Relaxed structures from a DFT study of the reaction Ni(CH2CHCH2)(Cp)* → Ni(cyclo[CCHCHCHCH])(CH2CHCH2)* + H* on Si-terminated NiSi2(111) precovered with 15.6 Si per nm²

They can include metastable forms and reference structures, such as a clean host or a free molecule. Learned potentials proposed many of the starting structures, and made any amorphous part.

A slab (Ni36Si90), relaxed in rev-vdW-DF2 with the first 54 atoms held:
126
Lattice="11.5344 0 0 -5.7672 9.9891 0 0 0 32.5" pbc="T T F"
Si 0 2.22 6
Si 3.845 2.22 6
Si 7.69 2.22 6
Si -1.922 5.55 6
Si 1.922 5.55 6
Si 5.767 5.55 6
Si -3.845 8.879 6
Si 0 8.879 6
Si 3.845 8.879 6
Ni 1.922 1.11 6.785
Ni 5.767 1.11 6.785
Ni 9.612 1.11 6.785
Ni 0 4.44 6.785
Ni 3.845 4.44 6.785
Ni 7.69 4.44 6.785
Ni -1.922 7.769 6.785
Ni 1.922 7.769 6.785
Ni 5.767 7.769 6.785
Si 0 0 7.57
Si 3.845 0 7.57
Si 7.69 0 7.57
Si -1.922 3.33 7.57
Si 1.922 3.33 7.57
Si 5.767 3.33 7.57
Si -3.845 6.659 7.57
Si 0 6.659 7.57
Si 3.845 6.659 7.57
Si 1.922 1.11 9.139
Si 5.767 1.11 9.139
Si 9.612 1.11 9.139
Si 0 4.44 9.139
Si 3.845 4.44 9.139
Si 7.69 4.44 9.139
Si -1.922 7.769 9.139
Si 1.922 7.769 9.139
Si 5.767 7.769 9.139
Ni 0 0 9.924
Ni 3.845 0 9.924
Ni 7.69 0 9.924
Ni -1.922 3.33 9.924
Ni 1.922 3.33 9.924
Ni 5.767 3.33 9.924
Ni -3.845 6.659 9.924
Ni 0 6.659 9.924
Ni 3.845 6.659 9.924
Si 0 2.22 10.709
Si 3.845 2.22 10.709
Si 7.69 2.22 10.709
Si -1.922 5.55 10.709
Si 1.922 5.55 10.709
Si 5.767 5.55 10.709
Si -3.845 8.879 10.709
Si 0 8.879 10.709
Si 3.845 8.879 10.709
Si -1.896 3.314 12.289
Si 1.937 3.309 12.275
Si 5.801 3.31 12.277
Si -3.802 6.654 12.264
Si 0.011 6.653 12.263
Si 3.87 6.657 12.275
Si -5.74 9.973 12.289
Si -1.896 9.954 12.264
Si 1.949 9.974 12.289
Ni 3.867 2.166 13.046
Ni 1.918 5.552 13.042
Ni 5.825 5.557 13.046
Ni 0.03 2.203 13.094
Ni 7.711 2.207 13.096
Ni -1.896 5.545 13.066
Ni -3.807 8.857 13.066
Ni 0.017 8.859 13.066
Ni 3.874 8.862 13.094
Si 3.869 4.426 13.645
Si 1.946 1.071 13.876
Si 5.796 1.073 13.869
Si 9.639 1.094 13.894
Si 0.011 4.431 13.865
Si 7.736 4.433 13.869
Si -1.892 7.752 13.898
Si 1.935 7.764 13.865
Si 5.813 7.768 13.876
Si 3.887 2.147 15.388
Si -1.876 5.535 15.429
Si 1.932 5.544 15.382
Si 5.851 5.549 15.388
Si -3.787 8.845 15.431
Si 0.035 8.846 15.429
Si 0.055 2.196 15.459
Si 7.727 2.198 15.46
Si 3.893 8.844 15.459
Ni 3.895 4.41 15.863
Ni 5.812 1.063 16.244
Ni 0.033 4.419 16.237
Ni 7.752 4.425 16.244
Ni 1.957 7.75 16.237
Ni 1.97 1.06 16.253
Ni 9.659 1.083 16.253
Ni -1.87 7.739 16.284
Ni 5.834 7.753 16.253
Si 2.075 3.361 16.773
Si 5.714 3.36 16.771
Si 3.894 6.511 16.773
Si -1.876 3.305 17.006
Si -3.806 6.625 17.033
Si 0.063 6.623 17.026
Si -5.722 9.963 17.019
Si -1.874 9.972 17.033
Si 1.967 9.961 17.006
Si 1.96 1.057 18.703
Si 5.791 1.064 18.692
Si 9.643 1.091 18.679
Si 0.006 4.44 18.688
Si 7.74 4.441 18.692
Si -1.888 7.748 18.688
Si 1.924 7.763 18.688
Si 5.831 7.762 18.703
Si 2.14 3.414 19.115
Si 5.609 3.42 19.114
Si 3.879 6.428 19.115
Si -1.89 3.318 19.632
Si 0.017 6.649 19.648
Si 1.948 9.965 19.632
Si -3.784 6.65 19.662
Si -1.884 9.939 19.661
Si -5.728 9.966 19.659
Si 3.873 4.423 20.449
